Simulation summary

With DFT (r2SCAN), we obtain for a neutral missing Mg atom (site 2 of 2) in Mg5ZnO6 (P31m) (36-site supercell) a calculated widest gap near the Fermi level of 3.222 eV and a calculated gap between filled and empty levels of 0.000 eV.

Calculations on substitutional Cd on the Na site (4-fold site) in Na6PbO5 (I4mm) (dopant: Cd, 5.56%) with RPBE (remark: doubtful) yield a calculated widest gap near the Fermi level of 0.817 eV.

With hybrid DFT (HSE06), we obtain for a sheet of SiC a calculated band gap of 3.33 eV.

Calculations on the (11-20) surface of AuAgAl (R3m) (4.4 Å film) with DFT (PBEsol) yield a work function of 4.68 eV.

With DFT (PBEsol), we obtain for TaW2C3 (P-6m2) an energy of formation of -0.25 eV/atom.

Calculations on the (11-20) CdHgSSe surface (R3m) (slab thickness = 8.5 Å) with DFT (PBEsol) yield an electron affinity of 4.63 eV.

With DFT (r2SCAN), we obtain for a neutral Pt-on-Ge antisite defect (9-fold site) in ZrPtGe2 (Pmn21) (32-site supercell) a density of states within about 0.4 eV of the Fermi level of 0.362 states/eV per atom.

With PBE0@PBE, we obtain for the (010) Ta2O5 surface (Cmmm) (slab thickness = 6.6 Å) an ionization energy of 7.24 eV.

With vdW-DF-cx, we obtain for the (0001) Cu3Sn surface (P63/mmc) (slab thickness = 6.4 Å) (remark: doubtful) a density of states within about 0.2 eV of the Fermi level of 0.405 states/eV per atom.

With DFT (PBEsol), we obtain for the (100) ordered InP0.2As0.8 surface (I-4) (slab thickness = 9.6 Å) an ionization energy of 4.95 eV.

With HSE06@PBE, we obtain for KPbBr3 (Amm2) a calculated band gap of 2.70 eV.

Calculations on VCrP2Se8 (C2) with rVV10 yield a mean spacing of the layers of 6.407 Å.